First-principles data

Task: estimate the HISS result for interstitial H in amorphous In-Al-Zn oxide (In:Al:Zn = 3:1:2) (154-atom sample no. 1, Fermi level at the conduction band minimum, against ½H2) (remark: a learned potential made the glass; not checked against measurements).
Answer: formation energy at the most stable site (charge +1) -0.82 eV and formation energy at the most stable site (charge -1, counting only the hydride at -1) 0.11 eV

Q: What does HSE06 on r2SCAN geometries give for an In atom (bonded to 6 O; 3.32 Å from the defect) at an O vacancy with one H 2.6 Å away (charge -1; as H on metal; the missing O was bonded to 3 In; the metals nearest to the vacant site are In at 1.7 Å, In at 1.8 Å, In at 2.3 Å, In at 3.1 Å and Ga at 3.4 Å) in amorphous indium gallium zinc oxide with an atomic ratio of In:Ga:Zn = 2:1:1 (remark: such values missed their lab check, which had only other elements; a learned potential made the glass; it may ionize in a larger cell; metals trap two of the electrons, and in HSE06 such forms are almost never as stable as charge +1)?
A: The quadrupole coupling C_Q of ¹¹⁵In is 235 MHz.

Task: estimate the DFT-PBEsol result for Hf (P63/mmc) (in shear on (10-10) along [-12-10], other stresses relaxed).
Answer: true shear stress (at 14% shear strain) 3.13 GPa

Task: estimate the r2SCAN molecular dynamics result for the recoil ejection of Hf from the surface of monoclinic HfO₂(-111), starting from the bare surface, with 2 Cl put in place of O at 0.8 per nm² (kick along the outward normal to the Hf atom, which has 5 Hf-O and 2 Hf-Cl bonds to the surface and lies 1.77 Å below the highest atom, 1.31 nm² cell at 0 K) (remark: not checked against measurements; may be off, as the trajectory didn't conserve energy well; it passes close to another atom; from the kinematics of one elastic head-on hit from behind, so not a sputtering threshold).
Answer: minimum He ion energy to give the threshold recoil 290 eV, minimum Ne ion energy to give the threshold recoil 68.2 eV, minimum Ar ion energy to give the threshold recoil 41.6 eV, minimum Kr ion energy to give the threshold recoil 28.6 eV, minimum Xe ion energy to give the threshold recoil 25.5 eV and minimum electron energy to give the threshold recoil 1020 keV

Task: estimate the DFT-HSE06 result for (Al, P) co-doped monoclinic Hf₀.₅Zr₀.₅O₂ (P21/c) with 3.12% Al and 3.12% P on the cation sites (stress-free, one quasi-random Hf15Zr15AlPO64 cell) (remark: not checked against measurements).
Answer: shortest edge of the pseudocubic cell 5.118 Å, middle edge of the pseudocubic cell 5.156 Å and longest edge of the pseudocubic cell 5.349 Å

Task: estimate the r2SCAN on HSE06 geometries result for the complex formed by Zr-site Y and the O vacancy in ordered Hf₀.₅Zr₀.₅O₂ (Pc) (polar orthorhombic phase, Hf and Zr in alternate (001) planes, charge 0, spin 1/2, on the O site with 1 Hf and 2 Zr at a mean 2.11 Å, about C1 symmetry, nucleus: Hf with 7 O at 2.04 to 2.27 Å, 3.52 Å from the atom with the most spin) (remark: the isotropic part lacks core polarization).
Answer: isotropic ¹⁷⁷Hf hyperfine coupling a 18.8 MHz and axial ¹⁷⁷Hf hyperfine coupling b (A∥ = a + 2b) 0.61 MHz

Q: What does optB88-vdW//rev-vdW-DF2 give for SiH₄ adsorbed on the Co/Si-terminated (100) surface of CoSi at an acetylacetonate precoverage of 2.6 nm⁻² (1.56 nm² cell, acac: acetylacetonate) (remark: the same calculation in rev-vdW-DF2 missed its lab check on clean surfaces; it may split as it lands; the clean surface's cell may differ in width)?
A: The change in adsorption energy from the clean surface (positive if weaker) is 0.09 eV.

Task: estimate the HSE06 at r2SCAN's lattice result for the complex formed by Si-site As and Si-site Mg in 4H-silicon carbide (4H polytype, charge -1, C1 symmetry, local vibrational mode: the 3rd highest of 5, mostly of atoms other than the defect's Mg, in a phonon gap) (remark: its lab check passed, but had no case like this; the structure may be metastable in r2SCAN).
Answer: harmonic wavenumber 709 cm-1

Q: What does r2SCAN-D4//ωB97X-D3(BJ) give for the gas-phase dissociative ionization e⁻ + NbCl4(OtBu) → NbCl4 + OtBu⁺ (rearranged) + 2 e⁻ (remark: not checked against measurements)?
A: The thermochemical threshold energy at 0 K is 9.40 eV.

Q: What does DFT-r2SCAN give for the complex formed by Si-site Hf and a Na interstitial in α-quartz silica (P3₂21) (net spin 1 μB at charge 0 and 0 μB at charge -1) (remark: one charge is never the lowest (negative U); from an extrapolated curve; such values missed their lab check)?
A: The relaxation energy (charge -1, from the geometry of charge 0) is 2.78 eV.

Task: estimate the DD-RSH-CAM result for Zr-site Pb in ZrSiO₄ (zirconium silicate) (I4₁/amd) (remark: spin-orbit coupling matters here, and is left out).
Answer: transition level above valence band (0/-2) 4.43 eV and transition level below conduction band (0/-2) 3.56 eV

Q: What does rev-vdW-DF2 give for Al(C₂H₅)₃ on Al₃Ti(110) with Al termination and an Cl precoverage of 10.0 per nm² (1.4 nm² cell) (remark: the surface itself rearranges; the layer has a lower arrangement that the search missed; may include a further rebuilding of the surface)?
A: The longest Al-C bond length within the adsorbate is 1.99 Å and the longest C-C bond length within the adsorbate is 1.54 Å.

Task: estimate the RPBE//rev-vdW-DF2 result for Co(CH3C(O)CC(CH3)O)(acac)2 adsorbed on Co/Si-terminated CoSi2(110) (acac: acetylacetonate) (remark: the same calculation in rev-vdW-DF2 missed its lab check; some starts fell apart, so it may be short-lived).
Answer: formation energy (against Co(s), CH4(g), H2O(g) and H2(g)) 19.99 eV

Task: estimate the HISS result for hydrogen interstitial near the heterointerface of an amorphous HfO₂ film on amorphous SiO₂ (4.0 Å into the amorphous HfO2 from interface 1, bonded to 1 O at charge +2, bonded to 3 Hf at charge -1) (remark: one site in one model; the H stays a proton, with its electrons on the stack's own atoms; not converged with the cell's size; the same calculation in HSE06 missed its lab check).
Answer: effective correlation energy U (charge +1) 5.75 eV

Q: What does RPBE//r2SCAN+rVV10 give for the reaction Zr* + 4 F* + C2H6(g) → Zr vacancy + ZrF3(C2H5)(g) + HF(g) at a top Zr atom (originally bonded to 6 F) on non-crystalline ZrF₄ (1.39 nm² cell) (remark: r2SCAN+rVV10 missed its lab check on which materials etch; one site of one small amorphous model)?
A: The overall reaction energy per atom removed is 3.76 eV.

Task: estimate the LAK on r2SCAN geometries result for an O atom (bonded to 3 Ga; 3.90 Å from the defect) at an O vacancy holding one H (charge -1; as H on metal; the missing O was bonded to 3 Ga; nearest metals Ga at 1.6 Å, Ga at 2.1 Å, Ga at 2.9 Å, In at 3.1 Å and In at 3.4 Å) in amorphous In-Ga oxide (In:Ga = 1:2) (remark: such values missed their lab check; a learned potential made the glass; metals trap two of the electrons, and in HSE06 such forms are almost never as stable as charge +1; includes a lasting rearrangement of the glass).
Answer: quadrupole coupling C_Q of ¹⁷O 5.16 MHz

Q: What does rev-vdW-DF2//r2SCAN+rVV10 give for the reaction Al(CH3)3(g) + H* → Al(CH3)2* + CH4(g) (exchange with a surface group; the molecule's C atom bonds to the surface group's H atom, and the rest of the molecule stays on the surface) at a surface In atom on H-terminated InN(0001) (H on three top atoms in four, 1.30 nm² cell) (remark: not checked against measurements; a carrier lies partly on the slab's underside; a structure isn't fully relaxed; its electronic state is in doubt; other bonds change too; the product isn't quite the equation's)?
A: The reaction energy (from the separated reactants to the separated products) is -1.51 eV and the desorption energy of the gaseous product is 0.17 eV.

Q: What does transition-state theory on RPBE//r2SCAN+rVV10 give for the reaction OH* + MeOH → OMe* + H2O (surface group's replacement) on hydroxylated cubic bixbyite In₂O₃(111) with 3.4 bridging OH groups per nm² (1.78 nm² cell) (remark: not checked against measurements; the barrier may be largely the molecule's release from another site; the products lie above the transition state)?
A: The log10 of the rate of crossing the barrier in s⁻¹ (from the gas at 1 Torr, per free site, 400 °C) is -0.7, the log10 of the rate constant of crossing the barrier in s⁻¹ (from the adsorbed state, 100 °C) is 4.7, the log10 of the rate constant of crossing the barrier in s⁻¹ (from the adsorbed state, 200 °C) is 6.4, the log10 of the rate constant of crossing the barrier in s⁻¹ (from the adsorbed state, 300 °C) is 7.5 and the log10 of the rate constant of crossing the barrier in s⁻¹ (from the adsorbed state, 400 °C) is 8.3.

Q: What does r2SCAN + T-matrix and Boltzmann transport give for Mg-site Re in MgO (magnesium oxide) (Fm-3m) (charge +2, 3 unpaired electrons, no free-carrier scattering, 1e20 defects/cm³, 300 K, relaxation-time approximation) (remark: this method missed its lab check on dopants that give free carriers; the defect's scattering is probably a little low; leaves out scattering by the defect's spin or reorientation)?
A: The phonon frequency (below which 50% of the heat is carried) is 6.9 THz and the phonon mean free path (below which 50% of the heat is carried) is 20 nm.

Q: What does DD-PBE0 give for Cl on O's site in amorphous In-Ga oxide (In:Ga = 3:1) (remark: a learned potential made the glass; not checked against measurements; the sites that gave a value needn't be typical)?
A: The standard deviation over sites of the reaction energy of filling the O vacancy (from ½Cl2, charge 0 when empty and +1 when filled, Fermi level at the conduction band minimum) is 0.39 eV.

Task: estimate the rev-vdW-DF2 result for the reaction Si2Cl6* → SiCl2SiCl3* + Cl* on Si-terminated TaSi2(10-12) precovered with 5.2 I per nm² (1.53 nm² cell) (remark: the saddle has no imaginary mode on a rigid slab).
Answer: Si-Cl distance in the transition state (breaking bond) 2.33 Å, net Bader charge on the adsorbate in the transition state -0.75 e and zero-point correction to the forward barrier -0.03 eV

Q: What does HSE06 ΔSCF on r2SCAN+rVV10 geometries give for a Hf atom (bonded to 4 Cl, and to 2 N of the surface) of intact adsorbed HfCl4 on clean GaN(10-10) (coverage 1.01 per nm²) (remark: its lab check passed, but had no case like this; its calibration, in a metal, may not carry over; less sure, as electrons probably drifted into a level that the hole pulls down; less sure for a transition metal in a compound)?
A: The core-level Hf 4f7/2 binding energy (from the vacuum level of the adsorbate-free surface, calibrated to one measured line) is 22.28 eV.

Q: What does DFT-HSE06 give for the complex formed by Ge-site As and Ge-site Si in argutite (germanium dioxide) (charge 0, spin 1/2, about C2v symmetry, nucleus: Si with 6 O at 1.78 to 1.86 Å, part of the defect, 2.86 Å from the atom with the most spin) (remark: this charge is never the stable one; the isotropic part lacks core polarization)?
A: The principal ²⁹Si hyperfine value (smallest in size) is -17.3 MHz, the principal ²⁹Si hyperfine value (middle in size) is -17.8 MHz and the principal ²⁹Si hyperfine value (largest in size) is -18.3 MHz.

Q: What does rev-vdW-DF2 give for the band of the antisymmetric N-H stretch of NH2 bonded to Si (one mode per cell) at the reacting site after the step N-H* + Hf(NMe2)4 → N-Hf(NMe2)3* + HNMe2 on β-phase Si₃N₄ (10-10) surface with areal densities of 4.5 NH₂/nm² and 4.5 NH/nm² (1.3 nm² cell) (remark: the product may have lower forms)?
A: The mean length of the stretching bonds is 1.019 Å.

Task: estimate the BEEF-vdW on rev-vdW-DF2 geometries result for an ordered monolayer of the phosphonic acid C18H39O3P (R-PO(OH)2 → RPO3H* + ½ H2, R = octadecyl) on bare RuAl(110) (remark: this kind of calculation missed its lab check; r2SCAN+rVV10's magnetism here may be an artefact).
Answer: packing density with the lowest energy per molecule (out of 3.19 and 3.99) 3.19 molecules/nm²

Q: What does HSE06 ΔSCF give for an In atom (bonded to 5 O at 2.03 to 2.20 Å; 4.3 Å from the defect's centre; 1.4 Å into the amorphous InGaZnO4 from the interface) at an O vacancy with added H (charge +3; 0.3 Å into the amorphous InGaZnO4 from the interface) in a stack of amorphous SiO2 on amorphous InGaZnO4 (model 2) (remark: atoms' shifts narrowly missed their lab check; one small model of the interface; includes a wider rearrangement of the stack; atoms move off their sites; the passivant doesn't stay bonded at the defect)?
A: The core-level In 3d binding-energy shift (relative to the mean line inside the amorphous InGaZnO4 without the defect) is 1.15 eV.

Q: What does rev-vdW-DF2 give for the band of the antisymmetric Si-C stretch of CH3 bonded to Si (2 modes per cell) at the reacting site after the step C-H* + SiMe3(NMe2) → C-SiMe3* + HNMe2 on diamond(111) with one C–H bond at each surface C atom (0.9 nm² cell) (remark: the product may have lower forms)?
A: The harmonic wavenumber (intensity-weighted mean) is 641 cm-1.

Task: estimate the rev-vdW-DF2 result for the reaction Ru(cymene)(chd)* → Ru(cyclo[C(CH(CH2)(CH3))CHCHC(CH3)CHCH])(chd)* + H* on Ru(10-15) precovered with 5.9 O per nm² (1.69 nm² cell, chd: 1,3-cyclohexadiene, cymene: p-cymene) (remark: the layer rearranges into a higher form than its reference, and a lower one may exist; the search may have missed a lower arrangement of the layer).
Answer: C-H distance in the transition state (breaking bond) 1.53 Å, magnitude of the transition state's imaginary frequency (rigid slab) 810 cm-1, net Bader charge on the adsorbate in the transition state -0.26 e and zero-point correction to the forward barrier -0.12 eV

Q: What does harmonic transition-state theory on r2SCAN+rVV10//rev-vdW-DF2 give for WF₆(ads) → WF₅(ads) + F(ads) on WSi₂(112) (tetragonal, Si termination, H precoverage 7.2 nm⁻²) (1.24 nm² cell) (remark: the same calculation in rev-vdW-DF2 missed its lab check on clean surfaces' barriers; the layer rearranges into a higher form than its reference, and a lower one may exist; only an estimate, as no saddle converged; may be too fast, as any rise to the separated fragments isn't counted)?
A: The log10 of the forward rate constant in s⁻¹ (200 °C) is 4.6, the log10 of the forward rate constant in s⁻¹ (300 °C) is 5.9 and the log10 of the forward rate constant in s⁻¹ (400 °C) is 6.8.

Task: estimate the DD-RSH-CAM result for Zn-site Cd in inverse spinel zinc orthostannate (P4₁22) (on the 4c site with 4 O neighbours at a mean 1.99 Å) (remark: this charge state isn't settled).
Answer: distance from the Cd atom to its nearest neighbour, O (charge +1) 2.08 Å, displacement of the Cd atom from the lattice site (charge +1) 0.25 Å, distance from the Cd atom to its nearest neighbour, O (charge 0) 2.12 Å and displacement of the Cd atom from the lattice site (charge 0) 0.02 Å

Task: estimate the PBEsol on HSE06 geometries result for the complex formed by Zr-site Nb and a F interstitial in monoclinic zirconia (P2₁/c) (charge -2, spin 1, about C1 symmetry, nucleus: Zr with 7 O at 2.03 to 2.30 Å, 3.39 Å from the atom with the most spin) (remark: not checked against measurements; the sign means little, as η is near 1).
Answer: quadrupole coupling eQVzz/h of ⁹¹Zr 33.0 MHz

Q: What does PBEsol on r2SCAN geometries give for an Rh atom inserted into amorphous LaAlO₃ (charge +3, Fermi level at mid-gap, mean over cells' lowest sites) (remark: not checked against measurements; a learned potential made the glass)?
A: The solution energy (against bulk Rh) is 3.45 eV and the solution energy (against a free Rh atom) is -3.22 eV.